DFT results

Crystal  Symmetry  System  Functional  Result
hexagonal Zr$_{12}$AlIn$_{5}$N$_{6}$  P$\bar{6}$2m  -  DFT-PBEsol  density of states within about 0.4 eV of the Fermi level 0.393 states/eV per atom; energy of mixing from Zr2InN and Zr2AlN in the P63/mmc structure 2.756 meV/atom
rhombohedral Pd$_{3}$AuSb$_{8}$  R$\bar{3}$  -  DFT-PBEsol  density of states within about 0.4 eV of the Fermi level 0.352 states/eV per atom
tetragonal Pt$_{5}$SnP  P4/mmm  -  AM05  density of states within about 0.4 eV of the Fermi level 0.375 states/eV per atom
cubic La$_{6}$In$_{2}$NO  Fm$\bar{3}$m  Ge replacing In, 1 in 8  DFT-PBEsol  density of states within about 0.4 eV of the Fermi level 0.580 states/eV per atom